Crystal  Space group  System  Theory  Result
Ag2F6Ti  P-31m, No. 162  -  hybrid DFT (HSE06)  high-frequency dielectric constant 2.73; RI 1.65; linear birefringence 0.003; reflectance in the transparent region below the gap 0.061; electronic polarizability 11.4 Å³ per formula unit
Cd2Sb2Sr  P-3m1, No. 164  free holes  HSE06 with spin–orbit coupling  thermopower at 600 K for a doping level of 1e+18 cm⁻³ 315 μV K⁻¹; thermopower at 600 K for a doping level of 1e+19 cm⁻³ 282 μV K⁻¹; thermopower at 600 K for a doping level of 1e+20 cm⁻³ 127 μV K⁻¹